Simulation summary

formula & system & method & remark & result \\
\hline
amorphous mixed oxide of indium, gallium and zinc in the atomic proportions 1:3:2 & Zn atom (bonded to 4 O; 3.95 Å from the defect) at an O vacancy (charge 0; the missing O was bonded to 1 In, 2 Ga and 1 Zn; nearest metals In at 1.6 Å, Ga at 2.0 Å, Zn at 2.1 Å, Ga at 2.2 Å and Zn at 3.6 Å) & DFT (r2SCAN) & such values missed their lab check; a learned potential made the glass & C_Q (e²qQ/h) of ⁶⁷Zn 40.6 MHz; electric field gradient asymmetry parameter 0.21 \\
amorphous GaZnO_x (Ga/Zn = 5/1) & Zn atom (neighbours O at 1.94, 1.99, 2.01, 2.04 and 2.41 Å; nearest metal Ga at 2.77 Å; 3.93 Å from the defect) at interstitial H (charge +1; as a hydroxyl; nearest metals Ga at 2.5 Å, Ga at 2.6 Å, Ga at 2.6 Å, Ga at 2.7 Å and Ga at 3.3 Å) & LAK on r2SCAN geometries & such values missed their lab check; a learned potential made the glass; includes a lasting rearrangement of the glass & C_Q (e²qQ/h) of ⁶⁷Zn -14.6 MHz; electric field gradient asymmetry parameter 0.87 \\
amorphous mixed oxide of indium, gallium and zinc in the atomic proportions 5:1:3 & Zn atom (bonded to 4 O at 1.93 to 2.02 Å), defect-free, melt-quenched sample 5 & LAK on r2SCAN geometries & such values missed their lab check; a learned potential made the glass; the sign means little, as η is near 1 & C_Q (e²qQ/h) of ⁶⁷Zn -22.4 MHz \\
amorphous mixed oxide of indium, gallium and zinc in the atomic proportions 2:3:1 & Zn atom (bonded to 3 O; 3.44 Å from the defect) at an O vacancy with one H 2.5 Å away (charge -1; as H on metal; the missing O was bonded to 2 Ga and 1 Zn; the metals nearest to the vacant site are Ga at 1.4 Å, Zn at 1.6 Å, Ga at 2.9 Å, Ga at 3.4 Å and Zn at 3.4 Å) & LAK on r2SCAN geometries & such values missed their lab check; a learned potential made the glass; metals trap two of the electrons, and in HSE06 such forms are almost never as stable as charge +1 & C_Q (e²qQ/h) of ⁶⁷Zn 59.0 MHz \\
amorphous GaZnO_x (Ga/Zn = 2/1) & Zn atom (bonded to 4 O; 3.34 Å from the defect) at interstitial H (charge +1; as a hydroxyl; nearest metals Ga at 2.2 Å, Ga at 2.4 Å, Ga at 2.6 Å, Ga at 3.1 Å and Zn at 3.3 Å) & HSE06 on r2SCAN geometries & such values missed their lab check; a learned potential made the glass & C_Q (e²qQ/h) of ⁶⁷Zn 16.7 MHz \\
amorphous In-Zn oxide (In:Zn = 1:3) & Zn atom (bonded to 4 O; 2.87 Å from the defect) at an O vacancy (charge +2; the missing O was bonded to 1 In and 3 Zn; nearest metals Zn at 2.4 Å, In at 2.4 Å, Zn at 2.5 Å, Zn at 2.7 Å and Zn at 2.9 Å) & HSE06 on r2SCAN geometries & such values missed their lab check; a learned potential made the glass & C_Q (e²qQ/h) of ⁶⁷Zn 31.3 MHz \\
am-InGaZnO4 & Zn atom (bonded to 4 O; 3.09 Å from the defect) at an O vacancy with one H 2.4 Å away (charge -1; as H on metal; the missing O was bonded to 3 In and 1 Ga; the metals nearest to the vacant site are Ga at 1.4 Å, In at 1.9 Å, In at 2.1 Å, In at 2.5 Å and Ga at 3.4 Å) & LAK on r2SCAN geometries & such values missed their lab check; a learned potential made the glass; it may ionize in a larger cell; metals trap two of the electrons, and in HSE06 such forms are almost never as stable as charge +1 & C_Q (e²qQ/h) of ⁶⁷Zn -17.4 MHz \\
amorphous Ga-Zn oxide (Ga:Zn = 1:2) & Zn atom (bonded to 4 O at 1.84 to 2.32 Å), defect-free, quenched sample 3 & r2SCAN with semicore states & such values missed their lab check; a learned potential made the glass; the sign means little, as η is near 1 & C_Q (e²qQ/h) of ⁶⁷Zn -39.0 MHz \\
amorphous InZnO_x (In/Zn = 1/2) & Zn atom (bonded to 4 O; 3.57 Å from the defect) at an O vacancy holding one H (charge +1; as H on metal; the missing O was bonded to 1 In and 3 Zn; nearest metals Zn at 1.7 Å, In at 1.9 Å, Zn at 2.2 Å, Zn at 2.7 Å and In at 3.3 Å) & LAK on r2SCAN geometries & such values missed their lab check; a learned potential made the glass & C_Q (e²qQ/h) of ⁶⁷Zn -18.6 MHz \\
amorphous mixed oxide of indium, gallium and zinc in the atomic proportions 1:3:6 & Zn atom (bonded to 4 O; 3.24 Å from the defect) at an O vacancy holding one H (charge +1; as H on metal; the missing O was bonded to 4 Zn; nearest metals Zn at 2.0 Å, Zn at 2.0 Å, Zn at 2.9 Å, Zn at 2.9 Å and Zn at 3.3 Å) & DFT (r2SCAN) & such values missed their lab check; a learned potential made the glass & C_Q (e²qQ/h) of ⁶⁷Zn 21.7 MHz; electric field gradient asymmetry parameter 0.32 \\
amorphous InZnO_x (In/Zn = 1/5) & Zn atom (bonded to 4 O at 1.96 to 2.03 Å), defect-free, melt-quenched sample 5 & LAK on r2SCAN geometries & such values missed their lab check; a learned potential made the glass; the sign means little, as η is near 1 & C_Q (e²qQ/h) of ⁶⁷Zn 7.4 MHz \\
amorphous In-Ga-Zn oxide (In:Ga:Zn = 1:1:4) & Zn atom (bonded to 4 O and 1 H; to 4 O without the defect; 2.16 Å from the defect) at interstitial H (charge -1; as H on metal; nearest metals In at 1.8 Å, In at 2.1 Å, Zn at 2.2 Å, Zn at 2.4 Å and Zn at 3.2 Å) & DFT (r2SCAN) & such values missed their lab check; a learned potential made the glass; usually not the lowest form at this charge & C_Q (e²qQ/h) of ⁶⁷Zn 24.0 MHz; electric field gradient asymmetry parameter 0.77 \\